Within TASK, an O vacancy with added F near the interface of amorphous ZrO2 on amorphous Al2O3 (0.1 Å into the amorphous Al2O3 from interface 1) (remark: one site in one model; one charge is only metastable; the glass itself may hold the carrier; includes a wider rearrangement of the stack; involves a charge at which the stack's own anions bond to each other; the same calculation in HSE06 missed its lab check) is found to have a (+3/+2) charge transition level above the VBM of amorphous ZrO2 of -0.47 eV.